formula & space group & system & functional & remark & substitution energy E$_{sub}$ [eV] \\
\hline
triclinic Y$_6$P$_3$TeSe$_2$ & P-1 & bromine incorporated on the selenium sublattice (BrSe), on 1 of 6 sublattice sites & MACE-MPA-0 (machine-learned potential) & - & 1.07 \\
orthorhombic In$_2$GaAl$_4$P$_7$ & Imm2 & thallium incorporated on the indium sublattice (TlIn), on 1 of 4 sublattice sites & r2SCAN+rVV10 & - & 1.09 \\
trigonal Cd$_2$Zn$_4$S$_3$Se$_3$ & P3m1 & phosphorus incorporated on the sulfur sublattice (PS) (site 1 of 3), on 1 of 12 sublattice sites & HSE & - & 2.48 \\
K3ZrNb2O9 & P-3m1 & Sb substituting for Nb, 1 in 6 & PET-OMAD-S (machine-learned potential) & - & 4.75 \\
TaCoCuAl & F-43m & Mn substituting for Co, 1 in 8 & AM05 & doubtful: it includes the strain energy of another functional's geometry & 0.82 \\
infinite-layer SrCuO$_2$ & - & rhodium incorporated on the strontium sublattice (RhSr), on 1 of 8 sublattice sites & PET-OMat-S (machine-learned potential) & - & 6.07 \\
cubic InNiBi & F-43m & platinum incorporated on the nickel sublattice (PtNi), on 1 of 8 sublattice sites & GGA-PBEsol & - & -0.68 \\
α-SnS & Pnma & selenium incorporated on the sulfur sublattice (SeS), on 1 of 16 sublattice sites & HSE & doubtful: it includes the strain energy of another functional's geometry & 0.00 \\